DFT results

## Na3AgS2 in Ibam
r2SCANh results
formation energy per atom: -1.05 eV atom⁻¹

## Sr2AgSb in Fm-3m
DFT-r2SCAN results
formation energy per atom: -0.81 eV atom⁻¹

## tetragonal OsOCl3 in No. 136
r2SCAN+rVV10 results
formation energy per atom: -0.82 eV atom⁻¹

## hexagonal TlThGd in No. 194
DFT-PBE results
formation energy per atom: -0.11 eV atom⁻¹

## orthorhombic RhCeGe2 in No. 63
DFT-PBE results
formation energy per atom: -0.79 eV atom⁻¹

## rhombohedral SnZrNi2S6 in No. 146
DFT-r2SCAN results
formation energy per atom: -0.80 eV atom⁻¹

## monoclinic Mo3NbO11 in No. 8
DFT-r2SCAN results
formation energy per atom: -2.26 eV atom⁻¹

## monoclinic VFeMgO5 in No. 15
DFT-r2SCAN results
formation energy per atom: -2.38 eV atom⁻¹

## tetragonal TaLi5O5 in No. 82
r2SCANh results
formation energy per atom: -2.49 eV atom⁻¹

## Pd2PbSn3 in R3m
DFT-r2SCAN results
formation energy per atom: -0.30 eV atom⁻¹

## Ba5Ga4Se10 in Fmm2
r2SCAN+rVV10 results
formation energy per atom: -1.63 eV atom⁻¹

## rhombohedral RbF3 in No. 166
DFT-HSE06 results
formation energy per atom: -1.32 eV atom⁻¹